KNbO3–K0.5Ag0.5SbO3 heterointerface on SrTiO3(001)
functional: a dielectric-dependent hybrid with spin–orbit coupling
remark: this method failed a lab check: barrier for electrons
band offset CBM(K0.5Ag0.5SbO3) − CBM(KNbO3): -1.331 eV

Sr0.5Pb0.5Zr0.25Ge0.75O3/CaZr0.5Sn0.5O3 on SrTiO3(001)
functional: a dielectric-dependent hybrid with spin–orbit coupling
band offset VBM(Sr0.5Pb0.5Zr0.25Ge0.75O3) − VBM(CaZr0.5Sn0.5O3): 1.339 eV
calculated band gap of Sr0.5Pb0.5Zr0.25Ge0.75O3: 3.723 eV
calculated band gap of CaZr0.5Sn0.5O3: 6.872 eV

Mg(0001)/TiAl-ended antiperovskite-structured Ti3AlN(111) interface
functional: r2SCAN+rVV10
separation work: 2.41 J/m²
work of adhesion (capped at twice the metal surface energy): 1.33 J/m²
wetting angle θ: 0 degrees
equilibrium interface separation deq: 2.45 Å

F-43m ZnTe(110) on P-4m2 AlInAs2(112) [zincblende (110)], fit 2
functional: HSE
remark: not checked against measurements
band offset VBM(ZnTe) − VBM(AlInAs2): 0.04 eV
band offset CBM(ZnTe) − CBM(AlInAs2): 0.67 eV

cubic PdAs2(110)/cubic NiSi2(110) junction
functional: r2SCAN+rVV10
ideal work of separation (W_sep): 1.76 J/m²
closest atomic contact across the interface: 2.24 Å
contact potential difference Φ(PdAs2) − Φ(NiSi2): -0.03 eV

cubic SrO(100)/cubic PbSe(110)
functional: r2SCAN+rVV10 with HSE06 band edges
band offset VBM(SrO) − VBM(PbSe): -1.53 eV

Ir in contact with ZnO(000-1)
functional: r2SCAN with HSE06 band edges
remark: this method failed its lab check
barrier height ΦBn: -0.19 eV
barrier height ΦBp: 2.69 eV
experimental value: Ir on ZnO: Schottky barrier for electrons = 0.64 eV ((000-1) face, O-polar, ideality factor 1.36, I-V)

OsO2 in contact with GaP(110)
functional: r²SCAN
interface energy per unit area: -2.10 J/m²

Os(0001)/Li-ended γ-LiAlO2-structured LiAlO2(101) interface
functional: r2SCAN+rVV10
equilibrium interface separation deq: 2.13 Å

cubic TiTc(111)/rhombohedral MgTiO3(0001) junction
functional: r2SCAN+rVV10
remark: this method failed a lab check: work of separation
ideal work of separation (W_sep): 1.62 J/m²

Pbam PbZrO3(100) on P213 RuSi(110)
functional: r2SCAN+rVV10
ideal work of separation (W_sep): 1.03 J/m²
closest atomic contact across the interface: 1.73 Å
interface dipole: -1.11 eV

TiGa3 in contact with β-Ga2O3(100)
functional: r2SCAN with HSE06 band edges
remark: this method failed its lab check
barrier height ΦBn: 0.09 eV
barrier height ΦBp: 4.10 eV

Sr0.5Pb0.5TiO3–KNbO3 heterointerface on NdScO3(001)
functional: a dielectric-dependent hybrid with spin–orbit coupling
remark: this method failed a lab check: barrier for electrons
band offset CBM(KNbO3) − CBM(Sr0.5Pb0.5TiO3): -0.560 eV

single-layer MoSi2N4 in contact with PdTe2
functional: r2SCAN+rVV10 with HSE06 band edges
remark: this method failed a lab check: a barrier's change between two contacts, against spectra
barrier height ΦBn: 1.092 eV
barrier height ΦBp: 1.285 eV

cubic Cr(100)/tetragonal TiAlN2(001) [rock salt (100)] junction
functional: r2SCAN+rVV10
ideal work of separation (W_sep): 4.86 J/m²
closest atomic contact across the interface: 2.05 Å
contact potential difference Φ(Cr) − Φ(TiAlN2): 2.17 eV

hexagonal InN(10-10)/tetragonal TmOI(001) junction
functional: r2SCAN+rVV10
ideal work of separation (W_sep): 0.32 J/m²
closest atomic contact across the interface: 3.34 Å
interface dipole: 0.59 eV

Fe(110)/BN(0001) (layered boron nitride type) interface
functional: r2SCAN+rVV10
equilibrium interface separation deq: 2.04 Å

P6/mmm YSi2(10-11) on P-4m2 InGaSb2(100) [zincblende (110)]
functional: r2SCAN+rVV10
closest atomic contact across the interface: 2.45 Å
interface dipole: -0.40 eV

hexagonal Sm(0001) on cubic CaF2(110)
functional: r2SCAN+rVV10 with HSE06 band edges
remark: this method failed a lab check: a barrier's change between two metals on one substrate; 4f levels left out
barrier height ΦBn: 1.90 eV
barrier height ΦBp: 7.60 eV

LaNi3 on 6H-SiC(000-1)
functional: r2SCAN with HSE06 band edges
remark: this method failed its lab check
barrier height ΦBn: 1.55 eV
barrier height ΦBp: 1.36 eV

Pm-3m Sr3SnO(110) on Cmc21 Ge2ON2(110)
functional: r2SCAN+rVV10
closest atomic contact across the interface: 2.50 Å
interface dipole: -2.96 eV

Cd(0001) on BeAl2O4(100) (olivine structure)
functional: r2SCAN+rVV10
equilibrium interface separation deq: 2.07 Å

amorphous ZrO2 on SiGe
functional: r2SCAN with hybrid band edges, after melting in r2SCAN
remark: this method failed its lab check
band offset CBM(ZrO2) − CBM(SiGe): 1.351 eV
band offset VBM(SiGe) − VBM(ZrO2): 3.216 eV

Os(0001)/Fe2P-structured Pd2Si(11−21) interface
functional: r2SCAN+rVV10
separation work: 4.27 J/m²
work of adhesion (capped at twice the metal surface energy): 4.27 J/m²
wetting angle θ: 80 degrees
equilibrium interface separation deq: 1.97 Å

TiN(001)/CuAl2-structured Ni2B(101) interface
functional: r2SCAN+rVV10
separation work: 2.51 J/m²
work of adhesion (capped at twice the metal surface energy): 2.51 J/m²
wetting angle θ: 66 degrees
equilibrium interface separation deq: 1.92 Å

interstitial Cl at the In0.5Al0.5P/In0.5Ga0.5P(001) interface, areal density 1.55 × 10¹⁴ cm⁻²
functional: r²SCAN
partitioning energy (bulk In0.5Al0.5P minus bulk In0.5Ga0.5P): -0.11 eV

epitaxial BaO/Si(100), with 4 added O atoms
functional: r2SCAN with dielectric-dependent hybrid r2SCAN band edges
remark: this method failed its lab check
band offset VBM(Si) − VBM(BaO): 1.48 eV
CBM of BaO above the VBM of Si: 2.66 eV

amorphous Ga2O3/GaSb
functional: dielectric-dependent PBE0
remark: a learned potential made the glass; this method failed its lab check
calculated band-gap energy of the gate insulator: 4.686 eV

KNbO3/LaSc0.5Y0.5O3 on LaScO3(001)
functional: a dielectric-dependent hybrid with spin–orbit coupling
band offset VBM(KNbO3) − VBM(LaSc0.5Y0.5O3): 0.337 eV
calculated band gap of KNbO3: 2.785 eV
calculated band gap of LaSc0.5Y0.5O3: 6.657 eV

Zr3Cu4Si2 in contact with Si(111)
functional: r2SCAN with HSE06 band edges
remark: this method failed its lab check
barrier height ΦBn: 0.04 eV
barrier height ΦBp: 1.08 eV

Au5Sn in contact with Ge(110)
functional: r²SCAN
interface energy per unit area: 0.38 J/m²

P4/mcc NbTe4(100) on P63mc CdSe(10-10)
functional: r2SCAN+rVV10
remark: this method failed a lab check: work of separation
ideal work of separation (W_sep): 0.34 J/m²